Calculated properties

monoclinic AuPd₂Pt in C2/m, (112̄0) surface, 4.2 Å film / GGA-PBEsol / N(E) within ~0.2 eV of E_F 2.123 states/eV per atom
Zr2InAl in I4/mmm, (100) surface, 8.6 Å film / optPBE-vdW / N(E) within ~0.2 eV of E_F 0.970 states/eV per atom
rhombohedral CuAg₆ in R3̄, (101̄1) surface, 14.2 Å film / vdW-DF2 / N(E) within ~0.2 eV of E_F 0.292 states/eV per atom
Ir₂Mg₂Sr, (100)-oriented film, about 11 Å thick (on the ordered crystal's own axes), with Co for the outermost Ir / GGA-PBEsol / N(E) within ~0.2 eV of E_F 0.851 states/eV per atom / spin polarisation in the vicinity of the Fermi level -47.42 % / largest local magnetic moment (spin contribution) 1.477 μ_B
monoclinic Bi₂Rh, (010) surface, 3.4 Å film / GGA-PBEsol / N(E) within ~0.2 eV of E_F 0.912 states/eV per atom
tetragonal Zn₄PtLa₅ in P4/mmm, (110) surface, 10.4 Å film / r²SCAN+SOC / N(E) within ~0.2 eV of E_F 0.794 states/eV per atom
cubic ZnNaK₂F₆ in Fm3̄m, (110) surface, 5.9 Å film / r²SCAN / N(E) within ~0.2 eV of E_F 0.713 states/eV per atom
monoclinic InAg₈Au₂ in C2/m, (110) surface, 7.9 Å film / GGA-PBEsol (remark: doubtful) / N(E) within ~0.2 eV of E_F 0.347 states/eV per atom
Mg3Y3AuCu2 in P-62m, (10-10) surface, 19.2 Å film / r²SCAN+SOC / N(E) within ~0.2 eV of E_F 0.859 states/eV per atom
Ge3Se4 in C2/m / MGGAC / N(E) within ~0.2 eV of E_F 0.334 states/eV per atom
Hf₂YN₃, (112̄0)-oriented film, about 10 Å thick (on the ordered crystal's own axes), with Sc for the outermost Y / HSE / N(E) within ~0.2 eV of E_F 0.375 states/eV per atom
RuB, (112̄0)-oriented film, about 7 Å thick, with Os for the outermost Ru / rev-vdW-DF2 / N(E) within ~0.2 eV of E_F 0.611 states/eV per atom
Sc4Zr5 in I4/mmm, (110) surface, 20.2 Å film / mBEEF / N(E) within ~0.2 eV of E_F 1.353 states/eV per atom
orthorhombic Ag₄SrGe₂ in Cmmm, (100) surface, 6.6 Å film / HISS / N(E) within ~0.2 eV of E_F 0.365 states/eV per atom
tetragonal BiZrY in I4/mmm / HSE03+SOC / N(E) within ~0.2 eV of E_F 0.895 states/eV per atom
rhombohedral TlAgO₂ in R3̄m, (112̄0) surface, 12.0 Å film / GGA-PBEsol / N(E) within ~0.2 eV of E_F 0.218 states/eV per atom